Calculated properties

According to r2SCAN+rVV10, a neutral vacant Ta site (VTa) (6-fold site) in ε-tantalum mononitride [No. 189] (36-atom supercell) has a density of states within about 0.4 eV of the Fermi energy of 0.185 states/eV per atom.

At the WC level, bcc indium metal (remark: doubtful) shows a density of states within about 0.4 eV of the Fermi energy of 0.512 states/eV per atom.

According to vdW-DF, cubic perovskite SrNbO3 has a density of states within about 0.4 eV of the Fermi energy of 0.240 states/eV per atom.

According to DFT-r2SCAN, a neutral vacant O site (VO) in 2H-barium cobaltate [No. 194] (30-atom supercell) has a density of states within about 0.4 eV of the Fermi energy of 0.294 states/eV per atom, a spin polarisation in the vicinity of the Fermi level of -84.47 %, a cell spin magnetic moment of 8 μB and a largest single-site spin moment (m_max) of 1.828 μB.

At the DFT-PBE level, a neutral vacant Cs site (VCs) in ordered Cs0.5Rb0.5 [No. 123] (32-atom supercell) shows a density of states within about 0.4 eV of the Fermi energy of 1.030 states/eV per atom.

At the PBE+D3(BJ) level, a Nb-for-Hf substitution (NbHf) (next to 5 S and 1 Se) in ordered HfSSe0.5Te0.5 [No. 6] (1 out of 8) shows a density of states within about 0.4 eV of the Fermi energy of 0.457 states/eV per atom.

According to SCAN, CuZnSe2 [R3m] has a density of states within about 0.4 eV of the Fermi energy of 0.510 states/eV per atom.

At the DFT-PBEsol level, a neutral vacant Te site (VTe) in SnCdTe2 [No. 166] (28-atom supercell) (remark: doubtful) shows a density of states within about 0.4 eV of the Fermi energy of 0.281 states/eV per atom.

At the WC level, Al substituting for Ni in LuNi2B2C [I4/mmm] (25% Al) shows a density of states within about 0.4 eV of the Fermi energy of 0.350 states/eV per atom.

According to DFT-PBE, Fe4Co3Pt [P4/mmm] has a density of states within about 0.4 eV of the Fermi energy of 0.900 states/eV per atom, a spin polarisation in the vicinity of the Fermi level of -65.34 % and a largest single-site spin moment (m_max) of 2.833 μB.

According to PW91, a Li-for-Ni substitution (LiNi) in rocksalt nickel monoxide (25% Li substitution) (remark: not the ground state) has a density of states within about 0.4 eV of the Fermi energy of 0.704 states/eV per atom, a cell spin magnetic moment of 0.001 μB and a largest single-site spin moment (m_max) of 0.000 μB.

At the DFT-PBEsol level, a neutral vacant O site (VO) (4-fold site) in ZrNbO4 [No. 115] (24-atom supercell) (remark: doubtful) shows a density of states within about 0.4 eV of the Fermi energy of 0.383 states/eV per atom.

At the rev-vdW-DF2 level, a neutral W-on-Se antisite (site 7 of 7) in NbW3SSe7 [P3m1] (36-atom cell) shows a density of states within about 0.4 eV of the Fermi energy of 0.291 states/eV per atom.

At the DFT-r2SCAN level, a Zn-for-Ge substitution (ZnGe) in ordered Sn0.5Ge0.5 [No. 69] (10% Zn doping, +3% biaxial strain in the (001) plane) shows a density of states within about 0.4 eV of the Fermi energy of 0.394 states/eV per atom.

At the DFT-r2SCAN level, F substituting for O (site 2 of 2) in Ru2O3 [C2/c] (16.7% F) shows a density of states within about 0.4 eV of the Fermi energy of 0.462 states/eV per atom.

At the DFT-r2SCAN level, Hf4CN3 [Pm-3m] shows a density of states within about 0.4 eV of the Fermi energy of 0.250 states/eV per atom, a Voigt–Reuss–Hill shear modulus of 182.1 GPa, a polycrystalline Young's modulus (Hill) of 447.5 GPa, a mixing energy relative to HfN and HfC in the Fm-3m structure of -52.27 meV per atom, a Poisson's ratio νH in the Hill approximation of 0.229 and a longitudinal sound velocity vl (polycrystalline) of 6.191 km s⁻¹.

According to DFT-PBE, RuHf2NbO8 [No. 35] (remark: doubtful: the average over energy may be far from the value at the Fermi level itself, and can even change the other way) has a density of states within about 0.4 eV of the Fermi energy of 0.309 states/eV per atom and a spin polarisation in the vicinity of the Fermi level of -75.33 %.

At the r2SCAN+rVV10 level, a P-for-S substitution (PS) (next to 3 W) in NbWS4 [No. 187] (1 out of 16) (remark: doubtful) shows a density of states within about 0.4 eV of the Fermi energy of 0.452 states/eV per atom.

According to r2SCAN+rVV10, Co3Ni2Si10 [No. 166] has a density of states within about 0.4 eV of the Fermi energy of 0.211 states/eV per atom.

At the DFT-r2SCAN level, Ru2Fe4CoNi5 [I4mm] shows a density of states within about 0.4 eV of the Fermi energy of 0.770 states/eV per atom, a spin polarisation in the vicinity of the Fermi level of -25.76 % and a largest single-site spin moment (m_max) of 2.928 μB.

According to DFT-r2SCAN, a Zn-for-Al substitution (ZnAl) in ordered In0.5Al0.5As [No. 164] (1 out of 9) (remark: doubtful) has a density of states within about 0.4 eV of the Fermi energy of 0.356 states/eV per atom.

At the DFT-r2SCAN level, Mn3SnN [No. 166] shows a density of states within about 0.4 eV of the Fermi energy of 0.424 states/eV per atom and a largest single-site spin moment (m_max) of 3.166 μB. Measurements on Mn3SnN (T1 tetragonal (c/a > 1)) find an ordered moment of 3.5 μB (for Mn, Mn(III) site, approximate, preliminary data, neutron diffraction).

At the DFT-PBEsol level, a Sb-for-Sn substitution (SbSn) (next to 3 Ge and 1 Si) in Sn2SiGe3 [No. 156] (1 out of 8) shows a density of states within about 0.4 eV of the Fermi energy of 0.199 states/eV per atom.

At the DFT-PBE level, Zn substituting for Si in B20 MnSi [P213] (25% Zn) shows a density of states within about 0.4 eV of the Fermi energy of 0.761 states/eV per atom, a spin polarisation in the vicinity of the Fermi level of -10.85 %, a cell spin magnetic moment of 5.666 μB and a largest single-site spin moment (m_max) of 1.500 μB.

At the AM05 level, neutral antisite Rh on the Cu sublattice (RhCu) (3-fold site) in CuRh2N2Cl2 [No. 160] (28-atom supercell) shows a density of states within about 0.4 eV of the Fermi energy of 0.469 states/eV per atom.

According to DFT-r2SCAN, V2H [I41/amd] has a density of states within about 0.4 eV of the Fermi energy of 0.650 states/eV per atom.

According to DFT-r2SCAN, TiTaAl6 [No. 65] has a density of states within about 0.4 eV of the Fermi energy of 0.298 states/eV per atom.

At the DFT-PBEsol level, WMoSi4 [P-1] shows a density of states within about 0.4 eV of the Fermi energy of 0.132 states/eV per atom.

At the DFT-PBEsol level, Br substituting for Se in a sheet of VSe2 (7.14% Br) shows a density of states within about 0.4 eV of the Fermi energy of 0.542 states/eV per atom, a spin polarisation in the vicinity of the Fermi level of 2.22 % and a cell spin magnetic moment of 3.592 μB.

According to DFT-PBE, Bi2RuFeO6 [No. 146] (remark: not the ground state) has a density of states within about 0.4 eV of the Fermi energy of 0.700 states/eV per atom, a spin polarisation in the vicinity of the Fermi level of 1.01 % and a largest single-site spin moment (m_max) of 3.454 μB.

At the DFT-PBEsol level, ordered Ta0.5Nb0.5N [No. 187] shows a density of states within about 0.4 eV of the Fermi energy of 0.095 states/eV per atom.

According to DFT-PBEsol, CsCl-type CoFe (remark: doubtful) has a density of states within about 0.4 eV of the Fermi energy of 0.792 states/eV per atom and a spin polarisation in the vicinity of the Fermi level of -61.45 %.